| compound | space group | case | theory | remark | surface energy [J/m2] |
|---|---|---|---|---|---|
| tetragonal BaCr2As2(101) slab | I4/mmm | slab thickness = 7.6 Å | PBEsol | not the ground state | 1.1 |